Computed values

According to r²SCAN ΔSCF on r²SCAN+rVV10 geometries, an Al atom (bonded to 3 I, and to 3 O of the surface) of intact adsorbed AlI3 on hydroxylated α-Al2O3(0001) surface with 15.3 bridging OH groups per nm² (coverage 0.73 per nm²) (remark: not checked against measurements) has an Al 2p3/2 chemical shift referenced to the aluminum atom bonded to 3 I in the free AlI3 molecule of -2.85 eV, an initial-state term of ΔEB(Al 2p3/2) relative to Al attached to 3 I in AlI3 gas of -2.18 eV and a screening contribution to the Al 2p3/2 binding energy shift with respect to Al bound to 3 I atoms in gaseous AlI3 of -0.67 eV.
According to PBEsol ΔSCF on r²SCAN+rVV10 geometries, a surface Al atom (bonded to 3 N, and to Cl of the adsorbate; 1.9 Å below the adsorbate-free surface's top heavy atom) beside reacted SiH2Cl2 (split into ClH2Si (on Al and F) and Cl (on Al)) on F-covered AlN(0001) (3 F per 4 topmost Al) (coverage 1.00 per nm²) (remark: its lab check passed, but had no case like this; the slab has an unscreened polarization field; the slab's own field lowers the top's lines by roughly 0.55 eV against the substrate's; other products may be lower) has an EB(Al 2p3/2) − EB(substrate Al 2p3/2) of 0.46 eV.